DFT results

According to GW (G0W0@PBE), GaAlPSb (Pmm2) (remark: doubtful: the step to a band edge, which was taken from another method's bands, may not hold here) has a theoretical smallest direct gap of 0.822 eV.

According to r2SCAN meta-GGA, Ge2ZrTiO6 (Pmm2) (remark: doubtful: it includes the strain energy of another functional's geometry) has an energy of formation of -2.34 eV per atom.